Calculated properties

We ran r²SCAN on Fe6GeIn [P4/mmm] ([110], [001] shear strain component = +3%) and found that its magnetic moment is 1.86 μ_B/atom. We ran LDA on AsLiMn [P4/nmm] (remark: not the ground state) and found that its magnetic moment is 0.49 μ_B/atom.